First-principles data

Q: What does RPBE//rev-vdW-DF2 give for cleavage of hydrogen from surface-bound CH3NH, with CH3N and H both staying adsorbed, on tetragonal MoSi2(112) terminated by silicon?
A: The intrinsic activation energy of the surface step, from the adsorbed reactant is 1.88 eV.

Task: estimate the RPBE//r²SCAN+rVV10 result for the reaction Ru(C6H6)(chd) → C12H13Ru* + H* (by C-H scission; Ru(C6H6)(chd) = (benzene)(1,3-cyclohexadiene)ruthenium) on pristine Mo(110) (1.12 nm² surface unit cell) (remark: not checked against measurements).
Answer: ΔEr for forming the adsorbed products from the non-interacting reactants, with the surface annealed -1.81 eV

Task: estimate the HSE06+rVV10 on r²SCAN+rVV10 geometries result for one Fe atom on free-standing graphene with a 555-777 divacancy (remark: not checked against measurements; assumes that the spin changes freely).
Answer: penetration barrier through the sheet from the landing site 3.27 eV

Task: estimate the r²SCAN ΔSCF result for a defect pair of a substitutional antimony dopant and a substitutional gallium dopant in diamond cubic elemental silicon (space group Fd-3m) (charge 0, atom: Sb with 3 Si at 2.55 Å and 1 Ga at 2.60 Å, part of the defect) (remark: such values missed their lab check, which had only other elements; one k-point can split like atoms by about 0.3 eV).
Answer: ΔEB(Sb 3d) relative to Sb_Si (q = +1) -0.66 eV, initial-state contribution to the Sb 3d core-level shift relative to substitutional Sb on the Si site in charge state +1 -0.66 eV and final-state relaxation contribution to the Sb 3d BE shift (reference: Sb on the Si sublattice at charge +1) 0.00 eV

Task: estimate the LAK on r²SCAN geometries result for an O atom (bonded to 1 In and 2 Ga; 2.98 Å from the defect) at an O vacancy holding one H (charge -1; as H on metal; the missing O was bonded to 1 In, 1 Ga and 2 Zn; nearest metals Ga at 1.2 Å, Ga at 1.7 Å, Ga at 2.8 Å, Zn at 3.0 Å and In at 3.3 Å) in amorphous InGaZnO4 (cooled at 3 K/ps) (remark: such values missed their lab check; a learned potential made the glass; it may ionize in a larger cell; metals trap two of the electrons, and in HSE06 such forms are almost never as stable as charge +1).
Answer: NQCC C_Q for ¹⁷O 3.76 MHz

Q: What does GGA-PBEsol give for polar orthorhombic (Pca21) ZrO2 with Sr on 3.12% of the cation sites and compensating vacancies on 1.56% of the O sites ((001)-oriented film at -1% epitaxial strain, biaxial, one Zr31SrO63 special quasirandom structure, uniform switching in which polar layers become spacers and vice versa) (remark: the same calculation in r2SCAN+rVV10 missed its lab check; real films switch at far lower fields)?
A: The intrinsic coercive field from max. dE/dP along the path, forward switching is 8.6 MV/cm and the Ec,int from the path's maximum slope, backward direction is 6.9 MV/cm.

Task: estimate the ωB97M-V//ωB97X-D3(BJ) result for the gas-phase dissociative ionization e⁻ + CF3CF=CHF → CHF=CF + CF3⁺ + 2 e⁻ (parent molecule: (Z)-1,2,3,3,3-pentafluoropropene).
Answer: reaction threshold energy from thermochemistry at 0 K 13.69 eV

Task: estimate the ωB97M-V//ωB97X-D3(BJ) result for the reactant complex of the gas-phase oxidative addition Ru(dmbd)(CO)2 + CH3CH2I → Ru(C2H5)(dmbd)I(CO)2 (singlet; dmbd: 2,3-dimethylbutadiene) (remark: not checked against measurements).
Answer: relative enthalpy ΔH at 298 K (isolated reactants taken as zero) -89.5 kJ/mol

Q: What does rev-vdW-DF2 give for the band of the symmetric N-C stretch of CH3 bonded to N (mixed with the rock of CH3 bonded to N; 4 modes per cell) at the reacting site after the step Hf(NMe2)4 → Hf(NMe2)3* + NMe2* on pristine Ru(0001) (1.0 nm² supercell) (remark: the product may have lower forms)?
A: The average length of the bonds undergoing the stretching vibration is 1.464 Å.

Q: What does transition-state theory on rev-vdW-DF2//r²SCAN+rVV10 give for the reaction HfCpCl3 → Hf(C5H5)Cl2* + Cl* (HfCpCl3 = trichloro(cyclopentadienyl)hafnium) on m-ZrO2(-111) hydroxylated with 4.5 bridging OH nm⁻² (lateral cell area 1.33 nm², under 10 Pa of gas) (remark: this method missed its lab check on sticking probabilities)?
A: The log10 of the rate constant of the reverse reaction in s⁻¹ at 250 °C is 3.7.

Q: What does ωB97M-V/SMD//B3LYP-D4 with no outer waters give for the ligand substitution [Hg(NH3)3(H2O)2]²⁺ + NH3 ⇄ [Hg(NH3)4]²⁺ + 2 H2O in aqueous medium (remark: this method missed its lab check; the method's mean absolute error on like measurements is 8.1 log units)?
A: The decadic logarithm of the complexation constant at 25 °C is 4.8 and the ΔG° of reaction at 25 °C is -27.1 kJ/mol.

Q: What does LAK on r²SCAN geometries give for an O atom (bonded to 2 In, 1 Ga and 1 Zn; 2.62 Å from the defect) at interstitial H (charge -1; as H on metal; nearest metals Zn at 1.8 Å, In at 1.8 Å, Ga at 2.5 Å, Ga at 3.1 Å and In at 3.2 Å) in a-In–Ga–Zn–O with cation ratio In:Ga:Zn = 2:2:1 (remark: such values missed their lab check; a learned potential made the glass; usually not the lowest form at this charge; the sign means little, as η is near 1)?
A: The NQCC C_Q for ¹⁷O is 2.45 MHz.

Q: What does optB88-vdW//r²SCAN+rVV10 give for the reaction O-H* + RuO4 → O-RuO3(OH)* on disordered RuO2 layer on Ru(0001), with 3.8 OH per nm² (a model of ruthenium's native oxide) (1.57 nm² surface unit cell) (remark: not checked against measurements; its electronic state is in doubt; one patch of a glass that a learned potential made; other bonds change too)?
A: The ΔEr for forming the adsorbed products from the non-interacting reactants, with the surface annealed is -2.23 eV.

Task: estimate the PBE0-D3(BJ)/SMD//B3LYP-D4 with 12 explicit outer waters result for the aqueous equilibrium [Cd(HO2)(H2O)5]⁺ ⇌ [Cd(H2O2)(OH)2(H2O)3] + H⁺ (ligand, in any protonation state: peroxide) (remark: the same calculation in ωB97M-V/SMD missed its lab check; the method's mean absolute error on like measurements is 2.2 log units; a species often fell apart among outer waters).
Answer: acid dissociation constant (pKa) at 25 °C 7.5

Q: What does HSE06-D3(BJ)//r²SCAN+rVV10 give for the etch step *AlF + *NH + HCl(g) → *AlF-Cl + *NH-H (HCl splitting its H-Cl bond over AlF and NH) on AlN(10-10) with each surface Al terminated by one F and each surface N by one H (0.93 nm² supercell) (remark: not checked against measurements)?
A: The adsorption energy E_ads before reaction (negative = exothermic) is -0.42 eV and the E(product) − E(separated reactants) is 1.57 eV.

Task: estimate the DLPNO-CCSD(T)/CBS//B3LYP-D4 plus ωB97M-V/SMD solvation result for boron–fluorine bond rupture by water in [B(OH)F2–F]⁻(aq) (3 further explicit waters, in pure water, dissociative path) (remark: this method missed its lab check; no saddle was found, so a constrained structure stands in for it).
Answer: Gibbs energy of the first transition state relative to the separated reactants (B-F breaks, 25 °C) 95.0 kJ/mol

Q: What does r²SCAN+rVV10 give for layered hexagonal AlN doped with 29.2 cat% Sc, held flat (0 GPa, Al34Sc14N48 quasirandom supercell, single configuration)?
A: The CN_eff(Al) is 4.6, the mean Al bond length is 1.971 Å, the CN_eff(Sc) is 4.9, the mean Sc bond length is 2.106 Å, the CN_eff(N) is 4.6 and the mean N bond length is 2.004 Å.

Q: What does RPBE give for the Σ55 (9-52)[11-2] symmetric tilt grain boundary in fcc Al (remark: the same calculation in r2SCAN missed its lab check)?
A: The GBE (grain boundary energy) is 0.480 J m-2.

Task: estimate the r²SCAN with semicore states result for an O atom (bonded to 1 Ga and 2 Zn at 1.82 to 1.94 Å) in amorphous gallium zinc oxide with an atomic Ga:Zn ratio of 2:1 (defect-free, melt-quenched sample 1) (remark: such values missed their lab check; a learned potential made the glass).
Answer: NQCC C_Q for ¹⁷O 4.47 MHz

Task: estimate the DD-PBE0 on HSE06 geometries result for interstitial H next to interstitial H in HfZrO4 (space group Pc) (polar orthorhombic phase, Hf and Zr in alternate (001) planes, charge -1, spin 1/2, about C1 symmetry, nucleus: O with 1 H at 2.02 Å, 2 Hf at 2.06 to 2.07 Å and 1 Zr at 2.25 Å, 2.25 Å from the atom with the most spin) (remark: this charge is never the stable one).
Answer: a_iso(¹⁷O) -15.8 MHz, A_dip(¹⁷O) (A∥ = A_iso + 2A_dip) -3.22 MHz, ¹⁷O NQCC 1.41 MHz and local spin population from Voronoi analysis 0.021 electrons

Q: What does r²SCAN ΔSCF on r²SCAN+rVV10 geometries give for a C atom (bonded to 3 H and O; one of 4 alike) of intact adsorbed Hf(OMe)4 on amorphous SiO2 with 4.1 OH per nm² (coverage 0.69 per nm²) (remark: its lab check passed, but had no case like this; one small patch, and a learned potential made the glass; the surface is metastable, as it has a lower form)?
A: The C 1s core ionization energy (relative to the vacuum level of the surface with no adsorbate, calibrated using one experimental peak) is 291.67 eV.

Q: What does HSE06//r²SCAN+rVV10 give for initially bare C-type (bixbyite) Y2O3(111) after HF adsorption to a surface coverage of 3.1 per square nanometer (surface unit cell of 1.94 nm²)?
A: The valence band maximum of the slab's upper half relative to vacuum is -6.24 eV and the conduction band edge of the slab's upper half on the absolute (vacuum) scale is -1.21 eV.

Task: estimate the r²SCAN result for O at a vacancy trap on the Hf sublattice of hafnium(III) nitride (space group Fm-3m) (O coordinated by 3 Hf and 4 N).
Answer: partial charge on oxygen from Bader analysis -1.14 e and V_Bader(O) 9.8 Å^3

Task: estimate the rev-vdW-DF2 result for a stack of MoSe2, MoSe2 and WSe2 (bottom to top) in AbA BcB CbC stacking (sites lettered from the bottom, anions in capitals, strained to a common lattice) (remark: not checked against measurements).
Answer: VBM energy with the top-side vacuum level set to zero -5.221 eV and CB edge position vs. top vacuum level -4.198 eV

Q: What does HSE give for Pb on Hf's site in monoclinic HfO2 (space group P21/c) (net spin 1 μB at charge -1 and 0 μB at charge -2) (remark: one charge is never the lowest (negative U); such values missed their lab check)?
A: The Franck–Condon relaxation energy in charge state -1 after a vertical transition from charge state -2 is 1.01 eV, the Huang-Rhys parameter for charge state -1, from the relaxed geometry of charge state -2 is 19, the energy of the effective phonon mode at charge -1, 1D configuration coordinate for the -1/-2 transition is 47 meV, the Franck–Condon relaxation energy in charge state -2 after a vertical transition from charge state -1 is 1.06 eV, the Huang-Rhys parameter for charge state -2, from the relaxed geometry of charge state -1 is 20 and the energy of the effective phonon mode at charge -2, 1D configuration coordinate for the -1/-2 transition is 46 meV.

Task: estimate the GGA-PBEsol result for indium monophosphide (space group F-43m) (under negative hydrostatic pressure).
Answer: stress under hydrostatic tension at 12% mean linear strain 9.96 GPa, stress under hydrostatic tension at 14% mean linear strain 10.1 GPa, stress under hydrostatic tension at 16% mean linear strain 10.0 GPa and stress under hydrostatic tension at 18% mean linear strain 9.79 GPa

Q: What does HSE give for Pt_{i} migration in monoclinic gallia (path: the lowest for long-range travel along one line, charge +2) (remark: not checked against measurements)?
A: The migration energy barrier is 1.41 eV.

Q: What does r²SCAN-D4/SMD//B3LYP-D4 give for hydrolytic cleavage of the tin–oxygen bond of the SnO2 model compound Sn(OH)3-OSn(OH)3 by H2O in an aqueous medium (1 further explicit water, in pure water, hydrolysis) (remark: this method missed its lab check; the change with temperature is unreliable; the metal has fewer neighbors than in many solids, so may react far more easily than its film; the metal may hold too few waters; ωB97M-V's barriers on metals are below measured ones; forms with a further bridge, which can be much lower, were left out)?
A: The log10 of the reaction rate per bond in 1/s from the Eyring equation for pure water at 80 °C is 7.9 and the log10 of the reaction rate per bond in 1/s from the Eyring equation for pure water at 160 °C is 8.8.

Task: estimate the r²SCAN result for wz-Al0.67Sc0.33N:Ca,Ti with 2.08% Ca and 2.08% Ti as percentages of all cation sites (cell and ions relaxed to zero stress, one Al30Sc16TiCaN48 SQS cell, single ferroelectric domain) (remark: not checked against measurements).
Answer: e33 piezoelectric coefficient 2.51 C/m², e31 piezoelectric coefficient -0.66 C/m², e15 piezoelectric coefficient -0.23 C/m² and effective e31 of a clamped film -2.29 C/m²

Task: estimate the PW6B95-D3(BJ)//ωB97X-D3(BJ) result for WBr5 + Si2H6 → WHBr4 + SiH3SiH2Br (gas-phase ligand exchange) (remark: not checked against measurements; strong spin-orbit coupling is left out).
Answer: ΔrH(298 K) -2.0 kJ/mol

Task: estimate the HSE06 on r²SCAN geometries result for a metal with a share of the trapped electrons at interstitial H (charge -1; with two electrons trapped on metals) in amorphous indium gallium oxide with an atomic In:Ga ratio of 1:2 (remark: such values missed their lab check, which had only other elements; a learned potential made the glass; some sites may ionize in a larger cell; most sites include a lasting rearrangement of the glass; most sites are probably less stable than at charge +1).
Answer: site-averaged magnitude of C_Q for ¹¹⁵In coordinated to 5 O (3 sites) 204 MHz

Q: What does rev-vdW-DF2 give for an adatom of Pd on free-standing monolayer 1T-SnS2 (remark: not checked against measurements)?
A: The neutral defect formation energy referenced to fcc Pd is 0.58 eV.